DFT results

According to B3LYP-D4/C-PCM, the transition state in the aqueous cleavage of the In-N bond of In(OH)2(H2O)-NHIn(OH)2(H2O) (a cluster model of InN) by OH⁻ (3 further explicit waters, etchant at 1 mol/L, hydrolysis; at this point: In-N breaks) has a d(In–N) for the bond to the leaving group of 3.101 Å and an imaginary frequency (absolute value) of 133 cm-1. According to B3LYP-D4/C-PCM, the first intermediate in the aqueous cleavage of the In-N bond of In(OH)2(H2O)-NHIn(OH)2(H2O) (a cluster model of InN) by HF2⁻ (3 further explicit waters, etchant at 1 mol/L, a path on which the metal first binds the new group; at this point: with the bond whole and a new group other than water on the metal) has a d(In–N) for the bond to the leaving group of 2.224 Å, a new In–F bond length of 2.115 Å and an angle between the newly formed bond and the leaving-group bond of 95 °. According to ωB97X-D3(BJ), the gas-phase ligand exchange In(CH3)3 + SiH3N(CH3)2 → In(N(CH3)2)(CH3)2 + SiH3CH3 has a distance between the newly bonded In and N atoms in the first product of 2.02 Å, an In-N Mayer BO (bond formed, product 1) of 0.99, a q_Hirshfeld(In) in product 1 of 0.60 e, a length of the newly formed Si–C bond in the second product of 1.87 Å, a Mayer's bond order for the new silicon-carbon bond in the second-listed product of 1.10 and a q_Hirshfeld(Si) in product 2 of 0.31 e. According to PBE0-D3(BJ), gaseous In(NEt2) has a r(In-N) between the central atom and the ligand of 2.115 Å, an IAO atomic charge at the In center of 0.34 e and an atoms-in-molecules (AIM) charge of the central In atom of 0.58 e. According to B3LYP-D4/C-PCM, the first transition state in the aqueous cleavage of the In-N bond of [In(OH)3-NH2]⁻ (a cluster model of InN in an alkali) by F⁻ (3 further explicit waters, etchant at 1 mol/L, a path on which the metal first binds the new group; at this point: In-F forms) (remark: continuum solvation is poor at so high a charge) has a d(In–N) for the bond to the leaving group of 2.290 Å, an imaginary frequency (absolute value) of 90 cm-1, an In-F distance (forming bond) of 2.854 Å and an angle between the incoming and leaving groups at the reaction center of 65 °. According to B3LYP-D4/C-PCM, the first transition state of In-N bond breaking in the aqueous etching of InN by HCl (modeled with the In(OH)2(H2O)-NH2 cluster) (3 further explicit waters, etchant at 1 mol/L, its parts already together, a path on which the metal first binds the new group; at this point: In-Cl forms) has a d(In–N) for the bond to the leaving group of 2.207 Å, an imaginary frequency (absolute value) of 69 cm-1, an In-Cl distance (forming bond) of 3.245 Å and an angle between the incoming and leaving groups at the reaction center of 72 °. According to B3LYP-D4/C-PCM, the intermediate state in In-N bond cleavage by HCl(aq) in InN modeled as the cluster In(OH)2(H2O)-NHIn(OH)2(H2O) (3 further explicit waters, etchant at 1 mol/L, its parts already together, a path on which the metal first binds the new group; at this point: with the bond whole and a new group other than water on the metal) has a d(In–N) for the bond to the leaving group of 2.187 Å, a new In–Cl bond length of 2.530 Å and an angle between the newly formed bond and the leaving-group bond of 98 °. According to B3LYP-D4/C-PCM, the first transition state of In-N bond breaking in the aqueous etching of InN by HCl (modeled with the InCl2(H2O)-NH2 cluster) (3 further explicit waters, etchant at 1 mol/L, its parts already together, a path on which the metal first binds the new group; at this point: In-Cl forms) has a d(In–N) for the bond to the leaving group of 2.202 Å, an imaginary frequency (absolute value) of 54 cm-1, an In-Cl distance (forming bond) of 3.422 Å and an angle between the incoming and leaving groups at the reaction center of 66 °. At the B3LYP-D4/C-PCM level, the intermediate state in In-N bond cleavage by H3PO4(aq) in InN modeled as the cluster In(OH)2(H2O)-NH2 (3 further explicit waters, etchant at 1 mol/L, a path on which the metal first binds the new group; at this point: with the bond whole and a new group other than water on the metal) shows a d(In–N) for the bond to the leaving group of 2.259 Å. According to B3LYP-D4/C-PCM, the second TS in the aqueous In-N bond-breaking reaction between HCl and the In(OH)F(H2O)-NHIn(OH)2(H2O) cluster model of InN (3 further explicit waters, etchant at 1 mol/L, its parts already together, a path on which the metal first binds the new group; at this point: In-N breaks) has a d(In–N) for the bond to the leaving group of 3.160 Å and an imaginary frequency (absolute value) of 125 cm-1. According to ωB97X-D3(BJ), gaseous In(NEtMe)3 (name: tris(ethylmethylamido)indium) has a center–ligand internuclear distance R(In–N) of 2.024 Å, a θ_min(N–In–N) of 110 ° and a maximum N-In-N angle of 130 °. According to B3LYP-D4/C-PCM, the first transition state in the aqueous cleavage of the In-N bond of In(OH)2(H2O)-NHIn(OH)2(H2O) (a cluster model of InN) by HF2⁻ (3 further explicit waters, etchant at 1 mol/L, a path on which the metal first binds the new group; at this point: In-F forms) has a d(In–N) for the bond to the leaving group of 2.177 Å, an imaginary frequency (absolute value) of 109 cm-1, an In-F distance (forming bond) of 2.808 Å and an angle between the incoming and leaving groups at the reaction center of 152 °.